Boltzmann equation in PET-MAD, on a structure that the potential relaxed and DFT didn't predicts that cubic NaCs2As3O9 (P213) (temperature: 300) has a coherence fraction κC/κL at 300 K (MLIP, BTE) of 55.00 %, a fractional four-phonon scattering rate Γ4/Γ_tot of heat-carrying phonons at 300 K from the Boltzmann transport equation (BTE) using an ML interatomic potential of 12.0 %, a κ-weighted median phonon MFP (MLIP, BTE, 300 K) of 18.6 nm, a BTE-calculated a-axis lattice thermal conductivity κL at T = 300 K using a machine learning potential (MLP) of 0.39 W m⁻¹ K⁻¹, a κph,b (300 K, MLIP + BTE) of 0.39 W m⁻¹ K⁻¹ and a phonon thermal conductivity along the c axis at 300 K from the BTE with an ML potential of 0.39 W m⁻¹ K⁻¹.